Computed values

[HSE] MgZrNb2O8 (P2), neutral O vacancy (site 3 of 4), 48-atom cell, from the pure elements: E_f = 6.4 eV
[GGA-PBEsol] Ca3LaNi8 (R3m, no. 160), neutral Ca-site vacancy (V(Ca)) (next to 4 Ca and 12 Ni), vs. pure elements, 36 atoms/cell: E_f = 1.1 eV
[DFT-LDA] AgCu9 (Cmmm, no. 65), neutral Cu-site vacancy (V(Cu)) (site 3 of 5), 50-site supercell, μ_Cu at the Cu-rich limit (remark: doubtful: it includes the strain energy of another functional's geometry): E_f = 1.3 eV
[MACE-MPA-0 (machine-learned potential)] BaSrTe2 (P4/mmm, no. 123), neutral Sr-on-Ba antisite (Sr(Ba)), vs. pure elements, 32 atoms/cell: E_f = 0.0 eV
[r²SCAN] ZrInAl2 (I-4m2), neutral Zr vacancy, 36-atom cell, from the pure elements: E_f = 2.9 eV
[GGA-PBEsol] Ag2SbTe2Se (Cm, no. 8), neutral Se-on-Ag antisite (Se(Ag)), vs. pure elements, 36 atoms/cell: E_f = 0.3 eV
[MS0] SrNi2Sb2 (P4/nmm, no. 129), neutral Ni-site vacancy (V(Ni)) (4-fold site), vs. pure elements, 30 atoms/cell (remark: doubtful: it includes the strain energy of another functional's geometry): E_f = 0.3 eV
[MACE-MPA-0+D3(BJ) (machine-learned potential)] In2Ga2STe5 (Cm, no. 8), neutral S-on-Te antisite (S(Te)) (next to 1 Ga and 2 In), vs. pure elements, 30 atoms/cell: E_f = -0.7 eV